Within DFT (r2SCAN), the (10-12) surface of LiLa12Ag3Ge4S28 (space group P3) (remark: may be polar) is found to have a surface energy per unit area of 0.75 J m-2.

Within DFT (r2SCAN), BiZnO3 (space group R3) is found to have a formation enthalpy of -1.20 eV atom⁻¹.

Within DFT (r2SCAN), In8Al16N23 (space group P3m1) (no spin) is found to have a mean atomic volume of 12.2 A^3/atom.

A neutral Bi vacancy in RbSr2BiO5 (space group Pnma) was studied in DFT (r2SCAN), where its change in net magnetic moment per vacancy equals 1 μB.